Simulation summary

formula & symmetry & system & functional & remark & N(E) within ~0.4 eV of E$_F$ [states/eV per atom] \\
\hline
triclinic Sc$_8$Hf$_2$Zr & P$\bar{1}$ & Nb on the Sc site (next to 2 Hf, 9 Sc and 1 Zr), 1-in-24 replacement & SOGGA11 & - & 1.548 \\
hexagonal SrPtCu$_4$ & P$\bar{6}$m2 & Na on the Sr site, 1-in-6 replacement & r²SCAN & - & 0.263 \\
tetragonal ZrPd$_{12}$Bi$_3$ & P4/mmm & neutral Kr interstitial, calculated in a cell of 32 atoms & r2SCAN+SOC & doubtful: the average over energy may be far from the value at the Fermi level itself, and can even change the other way & 0.427 \\
SnGe & Cm & neutral H interstitial, 36-atom cell & HSE06 & - & 0.131 \\